DFT results

| Crystal | System | Functional | Remark | Result |
|---|---|---|---|---|
| Ge dangling bond backed by Si_2Ge, with added F, in the interface region of SiO2 on a strain-relaxed Si0.75Ge0.25(001) substrate | Si0.75Ge0.25 side of interface 1, d = 1.4 Å | DFT-r2SCAN | one site in one model; the site was built around H, so may be tight; a lower structure may be missing; not checked against measurements | binding energy of F relative to an interstitial F 7.1 Å into the Si0.75Ge0.25, EF at the VBM of Si0.75Ge0.25 (positive = bound) 1.55 eV; F trapping energy relative to the F interstitial 7.1 Å into Si0.75Ge0.25 (positive = bound), EF at the gap center of Si0.75Ge0.25 1.89 eV; dissociation energy to interstitial F 7.1 Å inside the Si0.75Ge0.25, Fermi level at the bottom of the Si0.75Ge0.25 conduction band 1.58 eV |
| reaction Ru(cod)(CO)3* → Ru(cod)(CO)2* + CO* on Ru(0001) precovered with 7.5 CO per nm² | 1.59 nm² cell, cod: 1,5-cyclooctadiene | r2SCAN+rVV10//rev-vdW-DF2 | the same calculation in rev-vdW-DF2 missed its lab check on clean surfaces' barriers | transition-state energy relative to the gas-phase reactant -4.13 eV |